First-principles data

amorphous form of InGaZnO₄, O atom (neighbours Zn at 1.89 Å (which has 4 O), Zn at 2.03 Å (4 O), Zn at 2.04 Å (3 O), In at 2.45 Å (6 O); 2.59 Å from the defect) at an O vacancy (charge 0; the missing O was bonded to 1 In and 3 Zn; nearest metals Zn at 1.6 Å, Zn at 1.8 Å, In at 1.9 Å, Zn at 2.5 Å and Ga at 3.3 Å)
functional: LAK with a full core hole on r2SCAN geometries
remark: such values missed their lab check; a learned potential made the glass
O K-edge XANES onset shift (same atom, with defect minus without): -0.19 eV
O K-edge NEXAFS centroid shift referenced to the same atom without the defect: -0.09 eV